First-principles data

## PdAlF₆ (space group P-1, #2)
r2SCAN meta-GGA results
second-order elastic constant C44: 65.6 GPa
second-order elastic constant C55: 62.2 GPa
second-order elastic constant C66: 43.5 GPa
second-order elastic constant C14: 31.2 GPa
second-order elastic constant C15: -11.1 GPa
second-order elastic constant C16: 5.9 GPa